{"compound": "α-cristobalite SiO2(101) with single silanols (one OH per surface Si) at 4.9 per nm²", "system": "reaction O-H* + ReF6 → O-ReF5* + HF (first ligand exchange), 1.63 nm² cell", "method": "r2SCAN+rVV10", "zero-point correction to E_a from the adsorbed state [eV]": -0.05, "difference in zero-point energy between the transition state and the separated reactants [eV]": -0.04, "ZPE shift of the initial-state adsorption energy (before reaction) [eV]": 0.01, "ZPE contribution to the overall reaction energy, with reactants and products both at infinite separation [eV]": -0.06}
{"compound": "clean Ge(111)-(2×2) adatom reconstruction", "system": "reaction SiH3Cl(g) → SiH3* + Cl* (dissociative adsorption; SiH3 goes to the Ge rest atom and Cl to the Ge adatom) at an adatom and the nearest rest atom (bare Ge and bare Ge), 1.66 nm² cell", "method": "r2SCAN+rVV10", "zero-point correction to E_a from the adsorbed state [eV]": 0.00, "difference in zero-point energy between the transition state and the separated reactants [eV]": 0.02, "ZPE shift of the initial-state adsorption energy (before reaction) [eV]": 0.02, "zero-point vibrational energy (ZPVE) correction to the reaction energy of the product relative to the separated reactants [eV]": 0.00}
{"compound": "fluorinated wurtzite ZnO (0001) surface carrying 5.6 bridging F atoms per nm²", "system": "etch step *ZnF2 + *O + HF(g) + HF(g) → *ZnF2-F + *O-H + HF(g), where F is shared with Zn and Zn (HF splitting its H-F bond over ZnF2 and O, with a second HF as the proton's relay), 1.08 nm² cell", "method": "r2SCAN+rVV10", "remark": "the polar slab has an unscreened field; the saddle covers only a later part of the step", "ZPE(TS) − ZPE(adsorbed reactant) [eV]": 0.04, "zero-point correction to the barrier measured from the separated reactants [eV]": 0.16}
{"compound": "β-Si3N4(0001) with OH and NH coverages of 6.0 and 6.0 nm⁻²", "system": "etch step (*N)2(*NH)Si(OH) + HF(g) + H2O(g) → (*N)(*NH)SiF(OH) + *NH + H2O(g) (HF breaking the Si-N back bond (to *N), with H2O as the proton's relay), 1.50 nm² cell", "method": "r2SCAN+rVV10", "remark": "the saddle covers only a later part of the step; the surface is metastable, as it has a lower form", "ZPE(TS) − ZPE(adsorbed reactant) [eV]": 0.02, "zero-point correction to the barrier measured from the separated reactants [eV]": 0.19}
{"compound": "Si0.5Ge0.5(100), each dimer Si-OH/Ge-H, with the orientation alternating between the two sides of the row", "system": "reaction O-H* + AlMe3 → O-AlMe2* + CH4 (first ligand exchange), 1.22 nm² cell", "method": "r2SCAN+rVV10", "remark": "one random arrangement of the alloy", "zero-point correction to E_a from the adsorbed state [eV]": -0.11, "difference in zero-point energy between the transition state and the separated reactants [eV]": -0.01, "ZPE shift of the initial-state adsorption energy (before reaction) [eV]": 0.10, "ZPE contribution to the overall reaction energy, with reactants and products both at infinite separation [eV]": 0.07}
{"compound": "bare TiN(100)", "system": "reaction ZrCp(NMe2)3 → Zr(C5H5)(NMe2)2* + NMe2* (dissociative adsorption), 1.16 nm² cell", "method": "r2SCAN+rVV10", "remark": "a structure isn't fully relaxed; crowded by its periodic images; its electronic state is in doubt", "zero-point correction to E_a from the adsorbed state [eV]": -0.03, "difference in zero-point energy between the transition state and the separated reactants [eV]": 0.01}
{"compound": "(110) surface of silicon with every outermost atom terminated by a single hydrogen atom", "system": "etch step (*Si)(*SiH)Si(OH)2 + HF(g) → (*Si)SiF(OH)2 + *SiH2 (HF breaking the Si-Si chain bond; once the site has reacted with 1 H2O), 1.25 nm² cell", "method": "r2SCAN+rVV10", "ZPE(TS) − ZPE(adsorbed reactant) [eV]": -0.16, "zero-point correction to the barrier measured from the separated reactants [eV]": -0.07, "zero-point energy term in the adsorption energy of the pre-reaction complex [eV]": 0.09, "change in zero-point energy from the separated reactants to the product [eV]": 0.04}
{"compound": "a-InGaZnO4 surface with an areal OH density of 6.9 × 10¹⁴ cm⁻²", "system": "reaction OH* + AcOH → OAc* + H2O (surface group's replacement), 1.16 nm² cell", "method": "r2SCAN+rVV10", "remark": "one patch of a glass that a learned potential made", "ΔE_ZPE for the forward barrier from the adsorbed state [eV]": -0.05, "zero-point vibrational energy (ZPVE) correction to the transition state energy with respect to the isolated reactants [eV]": -0.03, "ZPE(adsorbed pre-reaction complex) − ZPE(separated reactants) [eV]": 0.02, "ΔE_ZPE of reaction, separated products minus separated reactants [eV]": -0.08}
{"compound": "hydroxylated m-HfO2(-111) (2.3 terminal OH nm⁻², 2.3 bridging OH nm⁻²)", "system": "reaction O-H* + Si2H6 → O-SiH3* + SiH4 (first ligand exchange), 1.31 nm² cell", "method": "r2SCAN+rVV10", "ΔE_ZPE for the forward barrier from the adsorbed state [eV]": 0.00, "zero-point vibrational energy (ZPVE) correction to the transition state energy with respect to the isolated reactants [eV]": 0.06, "ZPE(adsorbed pre-reaction complex) − ZPE(separated reactants) [eV]": 0.06, "ΔE_ZPE of reaction, separated products minus separated reactants [eV]": -0.03}
{"compound": "adsorbate-free α-Al2O3(0001)", "system": "etch step CF4(g) → CF2 (on 1 O) + 2 F (each on 1 Al), with the surface's O-Al formed, and O-Al parted (CF4 breaking its C-F bond), 1.37 nm² cell", "method": "r2SCAN+rVV10", "zero-point vibrational energy correction to the barrier from the adsorbed state [eV]": -0.03, "ΔZPE‡ (separated reactants → TS) [eV]": 0.00, "zero-point energy change upon adsorption prior to reaction [eV]": 0.03, "zero-point vibrational energy correction to the reaction energy, separated reactants to product [eV]": 0.00}
{"compound": "clean GaN(10-10)", "system": "reaction C3H8(g) → CH(CH3)2* + H* (dissociative adsorption; CH(CH3)2 goes to the Ga atom and H to the N atom) at two top atoms that face each other across a trough (bare Ga and bare N), 1.32 nm² cell", "method": "r2SCAN+rVV10", "zero-point correction to E_a from the adsorbed state [eV]": -0.14, "difference in zero-point energy between the transition state and the separated reactants [eV]": -0.11, "ZPE shift of the initial-state adsorption energy (before reaction) [eV]": 0.02, "zero-point vibrational energy (ZPVE) correction to the reaction energy of the product relative to the separated reactants [eV]": 0.02}
{"compound": "bare Au(111)", "system": "reaction W(CO)6 → W(CO)5* + CO* (dissociative adsorption), 1.16 nm² cell", "method": "r2SCAN+rVV10", "zero-point correction to E_a from the adsorbed state [eV]": -0.03, "difference in zero-point energy between the transition state and the separated reactants [eV]": -0.02, "ZPE shift of the initial-state adsorption energy (before reaction) [eV]": 0.01, "zero-point vibrational energy (ZPVE) correction to the reaction energy of the product relative to the separated reactants [eV]": -0.03}
{"compound": "clean Nb(110)", "system": "reaction NH3 → NH2* + H* (dissociative adsorption), 1.23 nm² cell", "method": "r2SCAN+rVV10", "zero-point correction to E_a from the adsorbed state [eV]": -0.21, "difference in zero-point energy between the transition state and the separated reactants [eV]": -0.13, "ZPE shift of the initial-state adsorption energy (before reaction) [eV]": 0.09, "zero-point vibrational energy (ZPVE) correction to the reaction energy of the product relative to the separated reactants [eV]": -0.11}
{"compound": "zinc-blende ZnS(110), with one H2S for each top Zn, a third of them split into SH and H", "system": "reaction S-H* + AlMe3 → S-AlMe2* + CH4 (first ligand exchange), 1.22 nm² cell", "method": "r2SCAN+rVV10", "remark": "the reference surface relaxed to a lower form", "zero-point correction to E_a from the adsorbed state [eV]": -0.06, "difference in zero-point energy between the transition state and the separated reactants [eV]": -0.04, "ZPE shift of the initial-state adsorption energy (before reaction) [eV]": 0.02, "ZPE contribution to the overall reaction energy, with reactants and products both at infinite separation [eV]": 0.06}
{"compound": "bare (101) surface of anatase TiO2", "system": "reaction Ta(NMe2)5 → Ta(NMe2)4* + NMe2* (dissociative adsorption), 1.16 nm² cell", "method": "r2SCAN+rVV10", "remark": "crowded by its periodic images", "zero-point correction to E_a from the adsorbed state [eV]": -0.03, "difference in zero-point energy between the transition state and the separated reactants [eV]": -0.07}
{"compound": "hydroxylated bixbyite In2O3(111) with 3.4×10¹⁴ cm⁻² bridging OH groups", "system": "reaction OH* + H2S → SH* + H2O (surface group's replacement), 1.78 nm² cell", "method": "r2SCAN+rVV10", "remark": "the saddle may be that of another motion", "zero-point correction to the activation barrier from an intermediate [eV]": 0.03, "difference in zero-point energy between the transition state and the separated reactants [eV]": 0.06}
{"compound": "clean (110)-oriented InAs surface", "system": "reaction Zn(C2H5)2(g) → ZnC2H5* + C2H5* (dissociative adsorption; ZnC2H5 goes to the As atom and C2H5 to the In atom) at two bonded surface atoms (bare In and bare As), 1.57 nm² cell", "method": "r2SCAN+rVV10", "zero-point correction to E_a from the adsorbed state [eV]": 0.00, "difference in zero-point energy between the transition state and the separated reactants [eV]": -0.01, "ZPE shift of the initial-state adsorption energy (before reaction) [eV]": -0.01, "zero-point vibrational energy (ZPVE) correction to the reaction energy of the product relative to the separated reactants [eV]": 0.01}
{"compound": "clean InN(000-1) with a 2×2 In-adatom reconstruction", "system": "reaction AlCl3(g) → AlCl2* + Cl* (dissociative adsorption; AlCl2 goes to the N rest atom and Cl to the In adatom) at an adatom and the nearest rest atom (bare In and bare N), 1.30 nm² cell", "method": "r2SCAN+rVV10", "remark": "the saddle may be that of another motion", "zero-point correction to E_a from the adsorbed state [eV]": -0.01, "difference in zero-point energy between the transition state and the separated reactants [eV]": 0.02}
{"compound": "otherwise H-covered diamond(110)", "system": "reaction PH2* → PH* + H* (decomposition of an adsorbed fragment; the group's H moves to a surface C atom that is bonded to its site) at two bonded surface atoms (C-PH2 and bare C), 1.07 nm² cell", "method": "r2SCAN+rVV10", "zero-point correction to the reaction barrier [eV]": -0.08, "zero-point correction to the reaction energy [eV]": 0.09}
{"compound": "bare GaP(110)", "system": "etch step *PH + HCl(g) → Cl (on 1 Ga) + *PH-H (HCl splitting its H-Cl bond; once the site has reacted with 1 HCl), 1.25 nm² cell", "method": "r2SCAN+rVV10", "zero-point vibrational energy correction to the barrier from the adsorbed state [eV]": -0.06, "ΔZPE‡ (separated reactants → TS) [eV]": -0.04, "zero-point energy change upon adsorption prior to reaction [eV]": 0.01, "zero-point vibrational energy correction to the reaction energy, separated reactants to product [eV]": 0.07}
{"compound": "3C-SiC(001) (2×1), H-covered apart from the site", "system": "reaction CH3* → CH2* + H* (decomposition of an adsorbed fragment; the group's H moves to a surface Si atom that is bonded to its site) at the two atoms of one dimer (Si-CH3 and bare Si), 1.52 nm² cell", "method": "r2SCAN+rVV10", "E_ZPE(TS) − E_ZPE(initial state) [eV]": -0.21, "change in the calculated reaction energy on including ZPE [eV]": -0.13}
{"compound": "otherwise unpassivated InP(110) surface", "system": "reaction Ga(C2H5)2* → GaC2H5* + H* + C2H4(g) (β-hydride elimination; the group's β H atom goes to a surface In atom that is bonded to its site) at two bonded surface atoms (In-H and P-Ga(C2H5)2), 1.47 nm² cell", "method": "r2SCAN+rVV10", "ΔZPE of the activation barrier, relative to the path's initial state [eV]": -0.16, "zero-point energy correction to the reaction energy to the separated products [eV]": -0.21}
{"compound": "bare monoclinic ZrO2(001)", "system": "etch step CH3F(g) → CH3 (on 1 O) + F (on 2 Zr) (CH3F breaking its C-F bond), 1.07 nm² cell", "method": "r2SCAN+rVV10", "remark": "the surface is metastable, as it has a lower form", "ZPE(TS) − ZPE(adsorbed reactant) [eV]": -0.08, "zero-point correction to the barrier measured from the separated reactants [eV]": -0.03, "zero-point energy term in the adsorption energy of the pre-reaction complex [eV]": 0.05, "change in zero-point energy from the separated reactants to the product [eV]": 0.04}
{"compound": "hydroxylated hexagonal-phase La2O3 (0001) (OH coverage = 10.0 nm⁻²)", "system": "reaction O-Ta(NMe2)4* + H2O → O-Ta(NMe2)3(OH)* + HNMe2 (co-reactant's ligand exchange; following O-H* + Ta(NMe2)5 → O-Ta(NMe2)4* + HNMe2; the grafted Ta is bonded to one O of the surface), 1.20 nm² cell", "method": "r2SCAN+rVV10", "zero-point correction to E_a from the adsorbed state [eV]": -0.07, "difference in zero-point energy between the transition state and the separated reactants [eV]": -0.01, "ZPE shift of the initial-state adsorption energy (before reaction) [eV]": 0.06, "ZPE contribution to the overall reaction energy, with reactants and products both at infinite separation [eV]": 0.07}
{"compound": "fluorinated rutile SnO2(110), with 9.3 F per nm²", "system": "ligand transfer F* + Sn(acac)2 → acac* + SnF(acac), which hands acac to a top Sn atom (originally bonded to 5 O and 1 F), 1.29 nm² cell", "method": "r2SCAN+rVV10", "remark": "a structure isn't fully relaxed; crowded by its periodic images; its electronic state is in doubt; sensitive to the slab's thickness; the saddle may be that of another motion", "zero-point vibrational energy correction to the barrier from the adsorbed state [eV]": -0.04, "ΔZPE‡ (separated reactants → TS) [eV]": -0.02}
{"compound": "(110) ZnF2 surface", "system": "ligand transfer F* + HCOOH → HCOO* + HF, which hands HCOO to a top Zn atom (originally bonded to 5 F), 1.65 nm² cell", "method": "r2SCAN+rVV10", "zero-point vibrational energy correction to the barrier from the adsorbed state [eV]": -0.08, "ΔZPE‡ (separated reactants → TS) [eV]": -0.06, "zero-point energy change upon adsorption prior to reaction [eV]": 0.02}
{"compound": "clean β-Mo2N(001)", "system": "etch step *NH + HCl(g) → Cl (on 2 Mo) + *NH-H (HCl splitting its H-Cl bond; once the site has reacted with 1 HCl), 1.44 nm² cell", "method": "r2SCAN+rVV10", "remark": "r2SCAN+rVV10's magnetism here may be an artefact; the saddle covers only a later part of the step; the surface is metastable, as it has a lower form", "ΔZPE from the path's initial state to the transition state [eV]": 0.01, "ΔZPE‡ (separated reactants → TS) [eV]": -0.01}
{"compound": "CuCl(110)", "system": "ligand transfer Cl* + Zn(C2H5)2 → C2H5* + ZnCl(C2H5), which hands C2H5 to a top Cu atom (originally bonded to 3 Cl), 1.60 nm² cell", "method": "r2SCAN+rVV10", "remark": "the saddle may be that of another motion; the whole slab distorted, so it may not be the real surface", "zero-point vibrational energy correction to the barrier from the adsorbed state [eV]": -0.01, "ΔZPE‡ (separated reactants → TS) [eV]": -0.01}
{"compound": "(0001) LaF3 surface", "system": "ligand transfer F* + SiCl3(CH3) → Cl* + SiFCl2(CH3), which hands Cl to a top La atom (originally bonded to 9 F), 1.33 nm² cell", "method": "r2SCAN+rVV10", "remark": "other bonds change too", "zero-point vibrational energy correction to the barrier from the adsorbed state [eV]": -0.01, "ΔZPE‡ (separated reactants → TS) [eV]": 0.03, "zero-point energy change upon adsorption prior to reaction [eV]": 0.04, "ZPE(separated products) − ZPE(separated reactants) [eV]": 0.01}
{"compound": "non-crystalline HfF4", "system": "ligand transfer F* + SiHCl(CH3)2 → H* + SiFCl(CH3)2, which hands H to a top Hf atom (originally bonded to 6 F), 1.39 nm² cell", "method": "r2SCAN+rVV10", "remark": "one site of one small amorphous model", "zero-point vibrational energy correction to the barrier from the adsorbed state [eV]": 0.01, "ΔZPE‡ (separated reactants → TS) [eV]": 0.05, "zero-point energy change upon adsorption prior to reaction [eV]": 0.04, "ZPE(separated products) − ZPE(separated reactants) [eV]": -0.03}